Simulation summary

At the r2SCAN+rVV10 level, CrNi2PtN in P4/mmm shows a magnetic moment per atom of 0.77 μ_B/atom.
According to HSE06, NiPt2Rh in P4/mmm has a magnetic moment per atom of 0.36 μ_B/atom.
According to PBEsol, Fe2Pd3Cu in P4/mmm (fixed Fe2Pd3Au cell) has a magnetic moment per atom of 1.13 μ_B/atom.
At the PBEsol+U level, KNdTe2 in R-3m shows a magnetic moment per atom of 0.75 μ_B/atom.
At the vdW-DF level, NbCo4Ag in F-43m shows a magnetic moment per atom of 0.67 μ_B/atom.
At the HSE06 level, LaEuPo2 in P4/mmm (+1.5% shear deformation between [001] and [100]) shows a magnetic moment per atom of 1.76 μ_B/atom.
According to HSE06, Fe3GaSn2 in P6/mmm has a magnetic moment per atom of 0.00 μ_B/atom.
According to r²SCAN, Ti3V2WRh3Ga3 in Imm2 has a magnetic moment per atom of 0.64 μ_B/atom.
At the r²SCAN level, GdCo2IrPt2 in Imma shows a magnetic moment per atom of 1.98 μ_B/atom.
At the SOGGA level, cerium oxyselenide in P-3m1 (fixed Ce2O2S cell) shows a magnetic moment per atom of 0.36 μ_B/atom.
At the LDA level, Fe2Al3 in P-3m1 shows a magnetic moment per atom of 0.00 μ_B/atom.
According to LDA, Pd7Fe in Fm-3m has a magnetic moment per atom of 0.66 μ_B/atom.
At the HISS level, PdMn7 in Fm-3m (-2% (001) biaxial strain) (remark: doubtful: the cells may be in different spin or electronic states, so their differences needn't come from the stated change) shows a magnetic moment per atom of 2.32 μ_B/atom.
At the HISS level, YCo2SiAs in I4mm shows a magnetic moment per atom of 0.32 μ_B/atom.
According to PBEsol, B2 MnPd in Pm-3m (+5.4% shear strain between [110] and [001]) (remark: not the ground state) has a magnetic moment per atom of 2.18 μ_B/atom.
According to optB86b-vdW, Mn3SnGe2 in P6/mmm has a magnetic moment per atom of 0.94 μ_B/atom.